Simulation summary

gaseous Mg(iPr)Cl, name: chloro(isopropyl)magnesium; binary-encounter-Bethe (BEB) theory on Hartree-Fock orbitals with an ωB97M-V threshold (remark: not checked against measurements); maximum total ionisation cross section by electron impact: 14.3 Å²; electron impact energy at maximum σ_ion: 68 eV
gaseous SiH(NEt2)2, name: bis(diethylamido)hydridosilicon; binary-encounter-Bethe (BEB) theory on Hartree-Fock orbitals with an ωB97M-V threshold (remark: not checked against measurements); maximum total ionisation cross section by electron impact: 29.0 Å²; electron impact energy at maximum σ_ion: 74 eV
gaseous OsBr2, name: osmium dibromide; binary-encounter-Bethe (BEB) theory on Hartree-Fock orbitals with an ωB97M-V threshold (remark: not checked against measurements; Hartree-Fock's electronic state may differ from DFT's); maximum total ionisation cross section by electron impact: 12.4 Å²; electron impact energy at maximum σ_ion: 65 eV
gaseous GeCl3(NEtMe), name: trichloro(ethylmethylamino)germane; binary-encounter-Bethe (BEB) theory on Hartree-Fock orbitals with an ωB97M-V threshold (remark: not checked against measurements); maximum total ionisation cross section by electron impact: 21.4 Å²; electron impact energy at maximum σ_ion: 74 eV